| Crystal | Space group | Case | Theory | Remark | Result |
|---|---|---|---|---|---|
| In₂BaTe₄ | Cccm | zinc substitutional on indium (ZnIn) | r2SCAN+rVV10, against HSE06's band edges | - | depth of the defect's deepest level from the nearer band edge 0.43 eV; donor transition level below the conduction band minimum 1.31 eV; acceptor ionization energy 0.43 eV; classical capture barrier 0.47 eV; acceptor-related photoluminescence band maximum ħω_max 0.85 eV |
| orthorhombic ZrCaO₃ | - | aluminum in an interstitial position (Alᵢ) | r2SCAN, against HSE06's band edges | - | depth of the defect's deepest level from the nearer band edge 0.59 eV |
| NbNaS₂ | P6₃/mmc | phosphorus substitutional on sulfur (PS) | a hydrogen-like model (on r2SCAN+rVV10's band mass) | a hydrogen-like estimate | depth of the defect's deepest level from the nearer band edge 0.07 eV; acceptor transition level of the dopant relative to the valence-band maximum 0.07 eV |
| ZrMoO5 | C2/c | interstitial Zn | r2SCAN, against HSE06's band edges | - | depth of the defect's deepest level from the nearer band edge 0.89 eV |
| monoclinic Cu2SiS3 | Cc | P on S's site | r2SCAN, against HSE06's band edges | - | depth of the defect's deepest level from the nearer band edge 1.15 eV; acceptor ionization energy 1.15 eV; classical capture barrier 2.92 eV; acceptor-related photoluminescence band maximum ħω_max 1.19 eV |
| B₂C₁₈O₄F₁₂ | P2₁/c | hydrogen in an interstitial position (Hᵢ) | r2SCAN+rVV10, against HSE06's band edges | - | depth of the defect's deepest level from the nearer band edge 0.81 eV; donor transition level below the conduction band minimum 1.02 eV; H⁺ interstitial formation energy at the valence band edge 0.58 eV |
| Ga₃Cu₃Te₄Se₂ | C2 | nickel substitutional on copper (NiCu) | r2SCAN+rVV10, against HSE06's band edges | - | depth of the defect's deepest level from the nearer band edge 0.42 eV; donor transition level below the conduction band minimum 0.89 eV; acceptor ionization energy 0.95 eV; classical capture barrier 4.25 eV; acceptor-related photoluminescence band maximum ħω_max 0.85 eV |
| 8-MnP4 | C2/c | Pt on Mn's site | r2SCAN, against HSE06's band edges | - | depth of the defect's deepest level from the nearer band edge 0.30 eV |
| As₂Se₂S | C2/m | hydrogen in an interstitial position (Hᵢ) | r2SCAN+rVV10, against HSE06's band edges | - | depth of the defect's deepest level from the nearer band edge 0.30 eV; donor transition level below the conduction band minimum 0.30 eV; acceptor ionization energy 0.81 eV; H⁺ interstitial formation energy at the valence band edge 0.59 eV |
| ordered Ga₀.₈₇₅Al₀.₁₂₅P | F4̄3m | beryllium substitutional on gallium (BeGa) | a hydrogen-like model (on r2SCAN's band mass) | a hydrogen-like estimate | depth of the defect's deepest level from the nearer band edge 0.07 eV; Be acceptor level above the valence band maximum 0.07 eV |
| chalcopyrite-type ZnGeP₂ | - | silicon substitutional on phosphorus (SiP) | r2SCAN, against HSE06's band edges | - | depth of the defect's deepest level from the nearer band edge 0.25 eV; acceptor ionization energy 0.25 eV; classical capture barrier 3.64 eV; acceptor-related photoluminescence band maximum ħω_max 1.49 eV |
| BiSbTe₃ | P2/m | selenium in an interstitial position (Seᵢ) | r2SCAN+rVV10, against HSE06's band edges | - | depth of the defect's deepest level from the nearer band edge 0.15 eV |
| Sb₂Te₃ | R3̄m | cobalt substitutional on antimony (CoSb) | r2SCAN+rVV10, against HSE06's band edges | - | depth of the defect's deepest level from the nearer band edge 0.16 eV |
| ZnCa₂AsN | P2₁/m | carbon substitutional on nitrogen (CN) | r2SCAN+rVV10, against HSE06's band edges | - | depth of the defect's deepest level from the nearer band edge 0.39 eV; acceptor ionization energy 0.39 eV; classical capture barrier 0.55 eV; acceptor-related photoluminescence band maximum ħω_max 0.78 eV |
| TaPrO₄ | P2₁/c | hydrogen in an interstitial position (Hᵢ) | r2SCAN+rVV10, against HSE06's band edges | 4f levels left out | depth of the defect's deepest level from the nearer band edge 0.97 eV; donor transition level below the conduction band minimum 0.97 eV; acceptor ionization energy 4.17 eV; H⁺ interstitial formation energy at the valence band edge -2.48 eV |
| NaAg4F5 | I4/m | interstitial H | a hydrogen-like model (on r2SCAN+rVV10's band mass) | a hydrogen-like estimate | depth of the defect's deepest level from the nearer band edge 0.08 eV; donor transition level below the conduction band minimum 0.08 eV |
| K4BaTa6Si4O26 | Amm2 | Zr on Ta's site | r2SCAN, against HSE06's band edges | - | depth of the defect's deepest level from the nearer band edge 1.06 eV; acceptor transition level of the dopant relative to the valence-band maximum 1.06 eV |
| TlNbOI4 | C2 | Zr on Nb's site | a hydrogen-like model (on r2SCAN+rVV10's band mass) | a hydrogen-like estimate | depth of the defect's deepest level from the nearer band edge 0.03 eV; acceptor ionization energy 0.03 eV |
| Sn₂ZnBeAs₄ | I4̄ | indium substitutional on tin (InSn) | a hydrogen-like model (on r2SCAN's band mass) | a hydrogen-like estimate | depth of the defect's deepest level from the nearer band edge 0.03 eV; In acceptor level above the valence band maximum 0.03 eV |
| V₂O₅ | C2/m | silicon substitutional on vanadium (Si(V)) | r2SCAN+rVV10, against HSE06's band edges | - | depth of the defect's deepest level from the nearer band edge 1.51 eV; donor transition level below the conduction band minimum 1.63 eV; acceptor transition level of the dopant relative to the valence-band maximum 1.85 eV |
| triclinic WO₃ | - | sulfur in an interstitial position (Sᵢ) | r2SCAN, against HSE06's band edges | - | depth of the defect's deepest level from the nearer band edge 0.32 eV |
| Al₄Y₄O₁₁ | P1 | copper substitutional on aluminum (CuAl) | r2SCAN, against HSE06's band edges | - | depth of the defect's deepest level from the nearer band edge 0.79 eV |
| NiMg₆O₈ | Fm3̄m | lithium substitutional on magnesium (LiMg) | r2SCAN, against HSE06's band edges | - | depth of the defect's deepest level from the nearer band edge 1.26 eV; acceptor ionization energy 1.26 eV; classical capture barrier 0.64 eV; acceptor-related photoluminescence band maximum ħω_max 1.29 eV |
| ordered CdSn₀.₅Si₀.₅P₂ | I4̄ | sodium substitutional on cadmium (NaCd) | r2SCAN, against HSE06's band edges | - | depth of the defect's deepest level from the nearer band edge 0.20 eV; acceptor ionization energy 0.20 eV |